Simulation summary

Q: What does HSE06+rVV10 on r2SCAN+rVV10 geometries give for one Au atom on free-standing monolayer 1H-WS2 with one W vacancy (remark: the same calculation in r2SCAN+rVV10 missed its lab check; may not be converged)?
A: The energy relative to the free atom (at the transition state for passing through) is -3.75 eV and the energy relative to an adatom on the pristine sheet (at the transition state for passing through) is -3.02 eV.

Q: What does ωB97M-V//r2SCAN+rVV10 give for the reaction O-[C3H9Si]* + Ru(EtCp)2 → O-Ru(EtCp)* + [C3H9Si]EtCp (Ru(EtCp)2 = bis(ethylcyclopentadienyl)ruthenium) at a full inhibitor layer of (dimethylamino)trimethylsilane (bound by SiMe3(NMe2) + H* → SiC3H9* + C2H7N; 2.7 per nm²), less one molecule per cell, on amorphous Al2O3 with 7.2 OH per nm² (1.11 nm² cell) (remark: not checked against measurements; one patch of a glass that a learned potential made; the slab has a lower form)?
A: The transition-state energy (relative to the separated reactants) is 2.77 eV, the activation barrier (from the adsorbed state) is 3.84 eV, the reaction energy (from the separated reactants to the adsorbed products) is 2.67 eV and the reaction energy (from the separated reactants to the separated products) is 3.76 eV.

Task: estimate the harmonic transition-state theory on optB88-vdW//rev-vdW-DF2 result for the loss of one H atom from adsorbed CH3C(O)CHC(CH2)O to the Co(0001) surface, leaving CH2C(O)CHC(CH2)O* and H* (remark: the same calculation in rev-vdW-DF2 missed its lab check on barriers).
Answer: log10 of the forward rate constant in s⁻¹ (200 °C) 5.4, log10 of the forward rate constant in s⁻¹ (300 °C) 6.7, log10 of the forward rate constant in s⁻¹ (400 °C) 7.7 and log10 of the backward rate constant in s⁻¹ (300 °C, per site at unit coverages) 6.1

Task: estimate the ωB97X-D3(BJ) result for gaseous Mo(CO)(PH3) (name: carbonyl(phosphine)molybdenum) (remark: a ground state's spin is unsure; the neutral has a lower form).
Answer: Mo-C distance 1.863 Å, Mo-P distance 2.316 Å and C-Mo-P angle 78 degrees

Q: What does PBE0-D3(BJ) on r2SCAN+rVV10 geometries give for the reaction Si-N + HF → Si-F + H-N of one molecule with one Si-N bond in Si44N62H26 supercell representing amorphous SiN:H with 20 at% H (single representative site, r(Si–N) = 1.76 Å, 4 N on the attacked Si, 1 H + 2 Si on the leaving N, angles to the bond 103°/121°) (remark: barely checked against measurements; the glass is a bond-switching model; probably about 0.2 eV too low, to judge by coupled cluster on molecules; the attacked bond doesn't fully break)?
A: The transition-state energy (relative to the free gas and the empty glass) is 0.76 eV and the activation barrier (from the molecule's lowest state beside the bond) is 0.81 eV.

Task: estimate the HSE06+rVV10 on r2SCAN+rVV10 geometries result for single Sc adatom on a free-standing h-BN monolayer containing a single N vacancy (remark: the same calculation in r2SCAN+rVV10 missed its lab check; a lower state that displaces an atom of the sheet isn't counted).
Answer: binding energy (at its deepest site, against the free atom, positive if bound) 2.19 eV and energy relative to an adatom on the pristine sheet (at its deepest site) -1.90 eV

Q: What does optB88-vdW//rev-vdW-DF2 give for the CH3C adlayer on the Ni/Si-terminated NiSi(010) surface (b < a < c) (surface cell area 1.16 nm²) (remark: not checked against measurements; the surface itself rearranges)?
A: The mean formation energy per adsorbate (5.2 per nm², against CH4(g) and H2(g)) is 1.68 eV, the mean formation energy per adsorbate (6.9 per nm², against CH4(g) and H2(g)) is 1.85 eV, the mean formation energy per adsorbate (7.8 per nm², against CH4(g) and H2(g)) is 1.95 eV, the mean formation energy per adsorbate (8.7 per nm², against CH4(g) and H2(g)) is 2.06 eV and the mean formation energy per adsorbate (11.3 per nm², against CH4(g) and H2(g)) is 2.63 eV.

Q: What does r2SCAN on r2SCAN+rVV10 geometries give for a surface Hf atom (bonded to 6 O, and to Xe of the adsorbate; 1.2 Å below the adsorbate-free surface's top heavy atom) beside reacted XeF2 (split into Xe (on Hf) and 2 × F (on Hf)) on bare (-111) surface of monoclinic HfO2 (areal coverage of 0.76 per square nanometer) (remark: other products may be lower)?
A: The Bader charge of Hf (ground state) is 2.59 e and the Bader charge of Hf (with the core hole, counting its charge) is 2.71 e.

Q: What does PBEsol give for wurtzite AlN alloyed with Lu at 33.3% of the cation sites (uniform switching path through layered-hexagonal, (0001) film, ε_biax = -3%, one quasirandom Al32Lu16N48 cell) (remark: not checked against measurements)?
A: The switching barrier is 495.1 meV per formula unit, the energy of the reversed state relative to the start, with the dopants left in place is 3.1 meV per formula unit and the spontaneous polarization (half the charge switched along c) is 125.4 μC/cm².

Q: What does optB88-vdW give for SiH2I2 on unpassivated C54-TiSi2(001) (molecular adsorption, coverage 0.64 nm⁻²) (remark: the thin slab distorts; the surface is metastable, as it has a lower form; at best metastable, as a reacted form is lower in r2SCAN+rVV10)?
A: The shortest bond from adsorbate I to surface Ti is 2.89 Å.

Q: What does PBE0-D3(BJ)//ωB97X-D3(BJ) give for gaseous RuOF2⁻ (doublet, anion of: difluorooxoruthenium)?
A: The electronic energy of the quartet relative to the doublet is 0.18 eV.

Q: What does RPBE//rev-vdW-DF2 give for the reaction cyclo[CH(SiI)CHCHCHCH]* → cyclo[CH(Si)CHCHCHCH]* + I* on Ni-terminated δ-Ni2Si(100) (axes b < a < c)?
A: The activation barrier from the adsorbed reactant is 0.13 eV.

Q: What does transition-state theory on rev-vdW-DF2//r2SCAN+rVV10 give for H2O adsorbed on a full inhibitor layer of bis(dimethylamino)dimethylsilane (bound by SiMe2(NMe2)2 + H* → SiC4H12N* + C2H7N; 2.1 per nm²) on amorphous SiO2 surface bearing 4.1 OH groups per nm² (1.45 nm² supercell, gas pressure 10 Pa) (remark: r2SCAN+rVV10 missed its lab check on layers' densities and losses; one patch of a glass that a learned potential made; the slab has a lower form)?
A: The log10 of the equilibrium fractional coverage by the intact molecule, ignoring reactions (250 °C) is -6.9.

Q: What does transition-state theory with Eckart tunneling on r2SCAN-D4//ωB97X-D3(BJ) give for the protonolysis reaction ZrCl4(g) + H2O2(g) → Zr(OOH)Cl3(g) + HCl(g) (remark: the same calculation in ωB97M-V missed its lab check on rates)?
A: The log10 of the rate constant in cm³ molecule⁻¹ s⁻¹ (100 °C, high-pressure limit) is -12.2, the log10 of the rate constant in cm³ molecule⁻¹ s⁻¹ (200 °C, high-pressure limit) is -12.6, the log10 of the rate constant in cm³ molecule⁻¹ s⁻¹ (300 °C, high-pressure limit) is -12.7 and the log10 of the rate constant in cm³ molecule⁻¹ s⁻¹ (400 °C, high-pressure limit) is -12.9.

Q: What does optB88-vdW//rev-vdW-DF2 give for SiCl3I adsorbed on the (10-12) facet of TaSi2 with Si as the terminating layer (remark: the same calculation in rev-vdW-DF2 missed its lab check)?
A: The adsorption energy (negative if bound) is -0.61 eV and the formation energy (against HCl(g), SiH4(g), HI(g) and H2(g)) is -3.70 eV.

When MoCl3 (phase not stated) is measured, the formation enthalpy is -403.3 kJ/mol.
Task: estimate the optB88-vdW//rev-vdW-DF2 result for beta-molybdenum(III) chloride (remark: not checked against measurements; open d shells are described poorly without a U).
Answer: formation energy -1.15 eV/atom

Task: estimate the ωB97M-V/SMD//B3LYP-D4 with no outer waters result for aqueous [VO2Cl(H2O)3] (distorted octahedral, singlet).
Answer: HOMO energy -10.284 eV, LUMO energy (may be a diffuse state) -0.135 eV, continuum solvation energy -169.4 kJ/mol and dipole moment 13.92 D

Task: estimate the optB88-vdW//rev-vdW-DF2 result for the reaction RhF6* + Si* → RhF5* + SiF* on Si-terminated MnP-type RhSi(011) (axes b < a < c) (remark: the same calculation in rev-vdW-DF2 missed its lab check; the path may rise further; a lower minimum lies just before the saddle; only an estimate, as no saddle converged).
Answer: activation barrier from the separately adsorbed reactants 0.01 eV

Task: estimate the rev-vdW-DF2 result for the reaction CH3C(CH)CH3* → CH3C(C)CH3* + H* on Ru(0001).
Answer: C-H distance in the transition state (breaking bond) 1.53 Å, magnitude of the transition state's imaginary frequency (rigid slab) 745 cm-1, net Bader charge on the adsorbate in the transition state -0.46 e and zero-point correction to the forward barrier -0.09 eV

Task: estimate the HSE06 result for vanadium substituting for zirconium in ordered PbZr0.5Ti0.5O3 (space group R3m, rhombohedral) (remark: this method missed its lab check).
Answer: highest stable charge 1 e

Q: What does transition-state theory with Eckart tunneling on r2SCAN-D4//ωB97X-D3(BJ) give for the gas-phase protolysis TiF4 + HI → TiF3I + HF (remark: the same calculation in ωB97M-V missed its lab check on rates)?
A: The log10 of the rate constant in cm³ molecule⁻¹ s⁻¹ (100 °C, high-pressure limit) is -19.9, the log10 of the rate constant in cm³ molecule⁻¹ s⁻¹ (200 °C, high-pressure limit) is -18.3, the log10 of the rate constant in cm³ molecule⁻¹ s⁻¹ (300 °C, high-pressure limit) is -17.3 and the log10 of the rate constant in cm³ molecule⁻¹ s⁻¹ (400 °C, high-pressure limit) is -16.6.

Task: estimate the transition-state theory with Eckart tunneling on ωB97M-V//ωB97X-D3(BJ) result for the gas-phase reaction Zr(N(CH3)2)4 + HOSiH2OSiH2OH → Zr(OSiH2OSiH2OH)(N(CH3)2)3 + HN(CH3)2 (path: proton relay through the neighboring OH; second reactant: a molecular model of a pair of neighbouring silanols; surface modeled: silica) (remark: not checked against measurements; the direct proton transfer may be lower; overstated, as the saddle lies below the reactants).
Answer: log10 of the rate constant in cm³ molecule⁻¹ s⁻¹ (100 °C, high-pressure limit) -9.7, log10 of the rate constant in cm³ molecule⁻¹ s⁻¹ (200 °C, high-pressure limit) -10.7, log10 of the rate constant in cm³ molecule⁻¹ s⁻¹ (300 °C, high-pressure limit) -11.8 and log10 of the rate constant in cm³ molecule⁻¹ s⁻¹ (400 °C, high-pressure limit) -12.6

Task: estimate the LDA result for Sc- and Nb-codoped o-ZrO2 (Pca2₁), Sc at 3.12% and Nb at 3.12% of the cation sublattice (0 GPa, Zr30ScNbO64 quasirandom supercell, single configuration) (remark: not checked against measurements).
Answer: lattice constant a 5.207 Å, lattice constant b 5.008 Å and lattice constant c 5.025 Å

Q: What does HSE06 + Boltzmann transport with a constant relaxation time give for Al3LaPd2 (space group P6/mmm, hexagonal) (after r2SCAN structural relaxation) (remark: the same calculation in r2SCAN missed its lab check on Hall coefficients for a constant mean free path)?
A: The ordinary weak-field Hall coefficient at 295 K (negative if electron-like) (field along a) is 0.546 ×10⁻¹⁰ m³/C, the ordinary weak-field Hall coefficient at 295 K (negative if electron-like) (field along c) is 1.64 ×10⁻¹⁰ m³/C and the ordinary weak-field Hall coefficient at 295 K (negative if electron-like) (averaged over directions) is 0.909 ×10⁻¹⁰ m³/C.